DFT results

glassy Ga2O3, Ga atom (bonded to 4 O; 3.81 Å from the defect) at an O vacancy holding one H (charge +1; as H on metal; the missing O was bonded to 3 Ga; nearest metals Ga at 1.7 Å, Ga at 1.8 Å, Ga at 2.4 Å, Ga at 3.0 Å and Ga at 3.1 Å) | LAK on r2SCAN geometries (remark: such values missed their lab check; a learned potential made the glass; includes a lasting rearrangement of the glass) | NQCC C_Q for Ga-71 -12.0 MHz
amorphous InGaZnO4 cooled from the melt at 3 K/ps, Ga atom (bonded to 4 O at 1.82 to 1.89 Å), sample 8, generated by quenching, no defect introduced | LAK on r2SCAN geometries (remark: such values missed their lab check; a learned potential made the glass) | NQCC C_Q for Ga-71 18.1 MHz
amorphous InGaZnO_x (In/Ga/Zn molar ratio 1/3/2), Ga atom (bonded to 4 O at 1.77 to 1.89 Å), sample 5, generated by quenching, no defect introduced | r2SCAN (remark: such values missed their lab check; a learned potential made the glass) | NQCC C_Q for Ga-71 -20.1 MHz | EFG asymmetry parameter η 0.34
non-crystalline In-Ga oxide of metal composition In:Ga = 1:1, Ga atom (with a share of the trapped electrons; neighbours O at 1.92, 1.99, 2.06 and 2.16 Å; nearest metal Ga at 2.56 Å; 1.7 Å from the defect) at an O vacancy (charge 0; the missing O was bonded to 1 In and 2 Ga; nearest metals Ga at 1.7 Å, Ga at 1.7 Å, In at 2.5 Å, In at 2.9 Å and Ga at 3.2 Å) | LAK on r2SCAN geometries (remark: such values missed their lab check; a learned potential made the glass) | NQCC C_Q for Ga-71 -19.7 MHz | EFG asymmetry parameter η 0.47
non-crystalline Ga-Zn oxide of metal composition Ga:Zn = 1:5, Ga atom (bonded to 4 O; 3.78 Å from the defect) at an O vacancy holding one H (charge +1; as H on metal; the missing O was bonded to 4 Zn; nearest metals Zn at 1.8 Å, Zn at 1.9 Å, Zn at 1.9 Å, Zn at 2.7 Å and Ga at 3.8 Å) | HSE06 on r2SCAN geometries (remark: such values missed their lab check; a learned potential made the glass) | NQCC C_Q for Ga-71 30.9 MHz
amorphous Ga-Zn oxide (Ga:Zn = 5:1), Ga atom (bonded to 4 O; 3.67 Å from the defect) at an O vacancy (charge 0; the missing O was bonded to 3 Ga; nearest metals Ga at 1.5 Å, Ga at 1.6 Å, Ga at 2.2 Å, Ga at 3.4 Å and Ga at 3.7 Å) | HSE06 on r2SCAN geometries (remark: such values missed their lab check; a learned potential made the glass) | NQCC C_Q for Ga-71 -18.0 MHz
amorphous In-Ga oxide (In:Ga = 1:2), Ga atom (bonded to 5 O; to 4 O without the defect; 2.64 Å from the defect) at interstitial H (charge -1; as a hydroxyl; nearest metals Ga at 2.5 Å, In at 2.6 Å, Ga at 2.6 Å, In at 2.8 Å and Ga at 2.9 Å) | r2SCAN (remark: such values missed their lab check; a learned potential made the glass; metals trap two of the electrons, and in HSE06 such forms are almost never as stable as charge +1; includes a lasting rearrangement of the glass; the sign means little, as η is near 1) | NQCC C_Q for Ga-71 -25.6 MHz | EFG asymmetry parameter η 0.91
amorphous In-Ga-Zn oxide (In:Ga:Zn = 1:3:6), Ga atom (bonded to 5 O; 3.63 Å from the defect) at interstitial H (charge -1; as a hydroxyl; nearest metals Zn at 2.3 Å, Zn at 2.4 Å, Ga at 2.4 Å, Zn at 2.7 Å and Zn at 2.9 Å) | HSE06 on r2SCAN geometries (remark: such values missed their lab check; a learned potential made the glass; metals trap two of the electrons, and in HSE06 such forms are almost never as stable as charge +1) | NQCC C_Q for Ga-71 -19.4 MHz
non-crystalline Ga-Zn oxide of metal composition Ga:Zn = 1:1, Ga atom (bonded to 3 O and 1 H; to 4 O without the defect; 1.49 Å from the defect) at an O vacancy holding one H (charge -1; as H on metal; the missing O was bonded to 2 Ga and 2 Zn; nearest metals Ga at 1.5 Å, Ga at 1.6 Å, Zn at 1.9 Å, Zn at 2.4 Å and Zn at 2.9 Å) | LAK on r2SCAN geometries (remark: such values missed their lab check; a learned potential made the glass; metals trap two of the electrons, and in HSE06 such forms are almost never as stable as charge +1) | NQCC C_Q for Ga-71 9.7 MHz
amorphous InGaZnO_x (In/Ga/Zn molar ratio 4/2/3), Ga atom (bonded to 4 O; 2.36 Å from the defect) at interstitial H (charge +1; as a hydroxyl; nearest metals Ga at 2.4 Å, In at 2.7 Å, Ga at 2.8 Å, In at 2.8 Å and In at 2.8 Å) | HSE06 on r2SCAN geometries (remark: such values missed their lab check; a learned potential made the glass) | NQCC C_Q for Ga-71 -19.0 MHz
amorphous In-Ga oxide (In:Ga = 1:5), Ga atom (bonded to 5 O; 1.98 Å from the defect) at an O vacancy (charge +2; the missing O was bonded to 3 Ga; nearest metals Ga at 2.0 Å, Ga at 2.1 Å, Ga at 2.5 Å, In at 3.0 Å and Ga at 3.3 Å) | r2SCAN (remark: such values missed their lab check; a learned potential made the glass) | NQCC C_Q for Ga-71 -24.1 MHz | EFG asymmetry parameter η 0.35
amorphous InGaZnO_x (In/Ga/Zn molar ratio 1/1/2), Ga atom (neighbours O at 1.80, 1.80, 1.85 and 1.91 Å; nearest metal Zn at 2.98 Å; 2.42 Å from the defect) at interstitial H (charge +1; as a hydroxyl; nearest metals Ga at 2.4 Å, Zn at 2.5 Å, Ga at 3.2 Å, In at 3.3 Å and In at 3.6 Å) | LAK on r2SCAN geometries (remark: such values missed their lab check; a learned potential made the glass; the sign means little, as η is near 1) | NQCC C_Q for Ga-71 15.9 MHz | EFG asymmetry parameter η 0.98
non-crystalline Ga-Zn oxide of metal composition Ga:Zn = 2:1, Ga atom (bonded to 4 O; 3.68 Å from the defect) at interstitial H (charge -1; as a hydroxyl; nearest metals Zn at 2.6 Å, Zn at 2.6 Å, Zn at 2.6 Å, Zn at 2.7 Å and Zn at 2.7 Å) | r2SCAN (remark: such values missed their lab check; a learned potential made the glass; metals trap two of the electrons, and in HSE06 such forms are almost never as stable as charge +1; includes a lasting rearrangement of the glass) | NQCC C_Q for Ga-71 12.3 MHz | EFG asymmetry parameter η 0.25
amorphous InGaZnO_x (In/Ga/Zn molar ratio 5/1/6), Ga atom (bonded to 4 O; 2.91 Å from the defect) at an O vacancy (charge +2; the missing O was bonded to 1 In, 1 Ga and 2 Zn; nearest metals In at 2.2 Å, Zn at 2.6 Å, Zn at 2.8 Å, Ga at 2.9 Å and Zn at 3.0 Å) | HSE06 on r2SCAN geometries (remark: such values missed their lab check; a learned potential made the glass; the structure isn't a minimum in HSE06) | NQCC C_Q for Ga-71 20.3 MHz
amorphous InGaZnO_x (In/Ga/Zn molar ratio 5/1/3), Ga atom (bonded to 4 O; 3.78 Å from the defect) at interstitial H (charge +1; as a hydroxyl; nearest metals Zn at 2.3 Å, In at 2.6 Å, In at 2.7 Å, In at 2.7 Å and Zn at 3.0 Å) | LAK on r2SCAN geometries (remark: such values missed their lab check; a learned potential made the glass) | NQCC C_Q for Ga-71 12.6 MHz
amorphous In-Ga-Zn oxide (In:Ga:Zn = 2:1:1), Ga atom (with a share of the trapped electrons; neighbours O at 1.89, 2.01 and 2.06 Å; nearest metal Ga at 2.63 Å; 1.43 Å from the defect) at an O vacancy (charge 0; the missing O was bonded to 2 Ga and 1 Zn; nearest metals Ga at 1.4 Å, Ga at 1.5 Å, Zn at 2.1 Å, Ga at 2.8 Å and Ga at 3.7 Å) | HSE06 on r2SCAN geometries (remark: such values missed their lab check; a learned potential made the glass) | NQCC C_Q for Ga-71 -32.9 MHz | EFG asymmetry parameter η 0.61
amorphous InGaZnO_x (In/Ga/Zn molar ratio 1/2/1), Ga atom (bonded to 4 O at 1.84 to 1.86 Å), sample 3, generated by quenching, no defect introduced | r2SCAN with semicore states (remark: such values missed their lab check; a learned potential made the glass) | NQCC C_Q for Ga-71 11.8 MHz
amorphous InGaZnO_x (In/Ga/Zn molar ratio 4/1/1), Ga atom (bonded to 4 O at 1.83 to 1.88 Å), sample 2, generated by quenching, no defect introduced | r2SCAN (remark: such values missed their lab check; a learned potential made the glass) | NQCC C_Q for Ga-71 11.5 MHz | EFG asymmetry parameter η 0.63
amorphous InGaZnO_x (In/Ga/Zn molar ratio 1/4/1), Ga atom (bonded to 5 O; 3.46 Å from the defect) at an O vacancy holding one H (charge -1; as H on metal; the missing O was bonded to 1 In and 2 Ga; nearest metals Ga at 1.7 Å, In at 1.8 Å, Ga at 2.3 Å, Ga at 3.2 Å and Ga at 3.3 Å) | LAK on r2SCAN geometries (remark: such values missed their lab check; a learned potential made the glass; metals trap two of the electrons, and in HSE06 such forms are almost never as stable as charge +1) | NQCC C_Q for Ga-71 -18.0 MHz
amorphous InGaZnO_x (In/Ga/Zn molar ratio 2/3/1), Ga atom (bonded to 4 O at 1.83 to 1.92 Å), sample 1, generated by quenching, no defect introduced | LAK on r2SCAN geometries (remark: such values missed their lab check; a learned potential made the glass) | NQCC C_Q for Ga-71 -24.1 MHz